HSE06-D3(BJ)//r²SCAN+rVV10 run on Si(110) surface with each topmost Si atom bonded to one H atom, etch step Cl2(g) → Cl (on a further H) + Cl (on the site's own Si and its neighbour Si), with the surface's Si-Si (the named bond) and Si-H parted, which frees HCl (the first reaction of Cl2 near the Si-Si chain bond of (*Si)(*SiH)SiCl2; once the site has reacted with 1 HCl), supercell cross-section 1.25 nm² (remark: not checked against measurements) finished: adsorption energy ΔE_ads of the unreacted species (more negative = more strongly bound) = -0.26 eV, energy of the product state with respect to the non-interacting reactants = -0.74 eV